Simulation summary

## methylated a-SiO2 (SiOCH model) with 2.8 Si-CH3 and 1.4 OH per nm², 3-hexyne adsorbed, 1.45 nm² cell
transition-state theory on rev-vdW-DF2//r2SCAN+rVV10 results
remark: not checked against measurements; one patch of a glass that a learned potential made; the slab may have a lower form
Arrhenius activation energy Ea,des for desorption of the intact molecule, T = 250 °C: 0.61 eV
log10 k_des (k_des in s⁻¹) for desorption of the intact molecule at 150 °C: 9.3
log10 k_des (k_des in s⁻¹) for desorption of the intact molecule at 250 °C: 10.7
log10 k_des (k_des in s⁻¹) for desorption of the intact molecule at 350 °C: 11.6
log10 k_des (k_des in s⁻¹) for desorption of the intact molecule at 450 °C: 12.3

## clean tungsten (110) surface, WCl5 adsorbed on a full inhibitor layer of acetic acid (bound by AcOH → C2H3O2* + ½ H2; 7.4 per nm²), 1.48 nm² cell
transition-state theory on rev-vdW-DF2//r2SCAN+rVV10 results
remark: not checked against measurements; the adsorbed precursor is ionized, so this holds only at about one per cell; with estimated vibrations
Arrhenius activation energy Ea,des for desorption of the intact molecule, T = 400 °C: 0.97 eV
log10 k_des (k_des in s⁻¹) for desorption of the intact molecule at 250 °C: 7.6
log10 k_des (k_des in s⁻¹) for desorption of the intact molecule at 400 °C: 9.7
log10 k_des (k_des in s⁻¹) for desorption of the intact molecule at 550 °C: 11.0

## amorphous Si3N4 surface with 4.3 NH2 nm⁻² and 4.3 NH nm⁻², hexafluoroacetylacetone (enol) adsorbed, 1.16 nm² cell
transition-state theory on rev-vdW-DF2//r2SCAN+rVV10 results
remark: not checked against measurements; one patch of a glass that a learned potential made; the slab has a lower form
Arrhenius activation energy Ea,des for desorption of the intact molecule, T = 250 °C: 0.62 eV
log10 k_des (k_des in s⁻¹) for desorption of the intact molecule at 150 °C: 10.7
log10 k_des (k_des in s⁻¹) for desorption of the intact molecule at 250 °C: 12.1
log10 k_des (k_des in s⁻¹) for desorption of the intact molecule at 350 °C: 13.1